First-principles data

Compound	Space group	System	Functional	Result
ferroelectric orthorhombic ZrO2(100) surface	-	5.3 Å thick film	DFT (PBEsol)	mean distance to the nearest neighbour 2.004 Å; distance between the film's outermost nuclei 4.498 Å; shortest distance between two atoms 2.000 Å
InS	P63/mmc	sheet, 4 layers	PBE+D3(BJ)	mean distance to the nearest neighbour 2.529 Å; height between the outermost atoms 29.41 Å; mean spacing of the layers 8.079 Å